Computed values

r²SCAN run on tetragonal ordered Hf0.5Ti0.5O2 (space group I-4m2, #119), +1.2% (001) biaxial strain (remark: doubtful) finished: conduction-band effective mass = 0.83 m0
r²SCAN run on rhombohedral ScIn2GaO6 (space group R3, #146), +1% (0001) biaxial strain finished: conduction-band effective mass = 0.28 m0
optB88-vdW run on WMo3Te8 (space group Imm2) (remark: doubtful) finished: conduction-band effective mass = 0.59 m0
PBE+rVV10L run on trigonal YScInN3 (space group P3m1, #156) finished: conduction-band effective mass = 0.48 m0
LDA run on tetragonal ordered Sc0.6In0.4N (space group I4/mmm, #139) finished: conduction-band effective mass = 0.28 m0
PBE run on monoclinic PbLa2ZrO6 (space group P21/c, #14) finished: conduction-band effective mass = 0.72 m0
r²SCAN run on trigonal Mg2Cd4Se3Te3 (space group P3m1, #156), -0.8% [11-20] uniaxial strain (remark: doubtful: the differences between the cells may be largely numerical noise or rounding) finished: conduction-band effective mass = 0.15 m0
r²SCAN run on Sc4Al3N7 (space group R-3m), -1.5% biaxial strain in the (0001) plane finished: conduction-band effective mass = 0.38 m0
r²SCAN run on cubic LiLaHfTiO6 (space group F-43m, #216), at 2.5 gigapascals finished: conduction-band effective mass = 0.66 m0
PBE run on tetragonal BaPbSn2O6 (space group P4/mmm, #123) finished: conduction-band effective mass = 0.20 m0
PBEsol run on NaCrO2 (space group C2/m), -1.5% uniaxial strain along [001] finished: conduction-band effective mass = 1.62 m0
GLLB-SC run on cubic perovskite RbPbBr3 finished: conduction-band effective mass = 0.25 m0
PBEsol run on CaZrO3 (space group P4mm) finished: conduction-band effective mass = 0.65 m0
PBE run on cubic K2WO4 (space group Fd-3m, #227) finished: conduction-band effective mass = 0.61 m0
LDA run on orthorhombic ScCdInO4 (space group Imma, #74) finished: conduction-band effective mass = 0.25 m0
r²SCAN+rVV10 run on cubic CsKAgSbCl6 (space group F-43m, #216) finished: conduction-band effective mass = 0.36 m0
LDA run on monoclinic ordered CdS0.5Se0.5 (space group Cm, #8) finished: conduction-band effective mass = 0.07 m0
mBJ run on wurtzite AlN (space group P63mc, #186), +2% [0001] uniaxial strain, lateral dimensions fixed finished: conduction-band effective mass = 0.33 m0
vdW-DF-cx run on Sr4ICl7 (space group Pm) finished: conduction-band effective mass = 0.61 m0
PBE run on rhombohedral ScBi2FeO6 (space group R3, #146) (remark: doubtful) finished: conduction-band effective mass = 3.78 m0
r²SCAN run on ordered InTe0.25Se0.25S0.5, freestanding sheet finished: conduction-band effective mass = 0.22 m0
TPSS run on orthorhombic Zn3SeTe2 (space group Imm2, #44) finished: conduction-band effective mass = 0.10 m0
PBEsol run on Cd4ZnS3Se2 (space group R3m), +2.4% biaxial strain in the (0001) plane finished: conduction-band effective mass = 0.08 m0
PBEsol run on GaAl7As4Sb4 (space group Cm), +3% biaxial strain in the (100) plane (remark: doubtful: the gap is so narrow that the bands may be inverted) finished: conduction-band effective mass = 0.08 m0
r²SCAN run on ScTaO4 (space group Cmc21) (remark: doubtful) finished: conduction-band effective mass = 2.11 m0
revPBE run on rhombohedral ZnSnO3 (space group R32, #155), geometry optimized from trigonal R32 finished: conduction-band effective mass = 0.20 m0
PBE run on monoclinic Ga2AlAs3 (space group Cm, #8), -1.5% [100] uniaxial strain, lateral dimensions fixed finished: conduction-band effective mass = 0.04 m0
PBEsol run on 4H-ZnS (space group P63mc, #186) finished: conduction-band effective mass = 0.17 m0; vs experiment: ZnS (phase not stated): electron mass 0.27 m_e
PBEsol run on trigonal ordered Cd0.5Zn0.5Se (space group P3m1, #156) finished: conduction-band effective mass = 0.07 m0
WC run on trigonal ordered Sn0.5Si0.5C (space group P3m1, #156) finished: conduction-band effective mass = 0.33 m0
PBEsol run on ZnSiO3 (space group R32), -2% uniaxial strain along [0001] finished: conduction-band effective mass = 0.32 m0
GLLB-SC run on trigonal MgCd4ZnS6 (space group P3m1, #156), (10-10) in-plane biaxial strain of +2.4%, no out-of-plane cell relaxation finished: conduction-band effective mass = 0.20 m0